crystal, space group, system, theory, mean Fermi velocity [×10⁵ m/s]
IrSn2, Fm-3m, r2SCAN structure, GGA-PBEsol, 8.20